{"compound": "O-covered ZrN(100) at a coverage of 9.5 O atoms/nm², starting from the clean surface", "system": "removal of one surface atom as NO(g), surface area of 0.84 nm² per cell", "method": "r2SCAN+rVV10", "remark": "not checked against measurements; a rebuilt layer, which a real surface needn't reach; an upper bound; the slab may be too thin", "energy required for removal at the least strongly held site found, any ligands being taken from the surface [eV]": 8.97}